DFT results

triclinic FeH10C8O12 in P-1, triclinic was studied in r2SCAN+U+rVV10, where its other spins edge below the valence band top equals 0.78 eV and its other spins edge above the conduction band bottom equals 0.01 eV.
monoclinic Ce3Si2S8I in C2/c, monoclinic was studied in r2SCAN meta-GGA, where its other spins edge below the valence band top equals 0.02 eV and its other spins edge above the conduction band bottom equals 0.08 eV.
Within r2SCAN+U, Mg2ZnNpO6 in R3 is found to have an other spins edge below the valence band top of 0.12 eV and an other spins edge above the conduction band bottom of 0.24 eV.
Within r2SCAN meta-GGA, monoclinic Ca2RhZrO6 in P2_1/c, monoclinic is found to have an other spins edge below the valence band top of 0.24 eV and an other spins edge above the conduction band bottom of 1.70 eV.
Within r2SCAN+U, Fr2KV3F12 in R-3 is found to have an other spins edge below the valence band top of 3.39 eV and an other spins edge above the conduction band bottom of 1.22 eV.
MgMnUO6 in P42nm was studied in r2SCAN+U, where its other spins edge below the valence band top equals 0.05 eV and its other spins edge above the conduction band bottom equals 0.55 eV.
Within r2SCAN+U, trigonal CeAgMnF6 in P-31c, trigonal is found to have an other spins edge below the valence band top of 1.67 eV and an other spins edge above the conduction band bottom of 0.26 eV.
Within r2SCAN+U, monoclinic NaUVO5 in C2/c, monoclinic is found to have an other spins edge below the valence band top of 2.50 eV and an other spins edge above the conduction band bottom of 0.56 eV.
triclinic Li2MgFeF6 in P1, triclinic was studied in r2SCAN+U, where its other spins edge below the valence band top equals 1.91 eV and its other spins edge above the conduction band bottom equals 0.27 eV.
triclinic TlWF6 in P-1, triclinic was studied in r2SCAN+U, where its other spins edge below the valence band top equals 2.23 eV and its other spins edge above the conduction band bottom equals 0.46 eV.
Magnéli phase Ti7O13 was studied in r2SCAN+U, where its other spins edge below the valence band top equals 0.17 eV and its other spins edge above the conduction band bottom equals 0.06 eV.
Within r2SCAN+U, Co3TeO8 in P1 is found to have an other spins edge below the valence band top of 0.37 eV and an other spins edge above the conduction band bottom of 1.09 eV.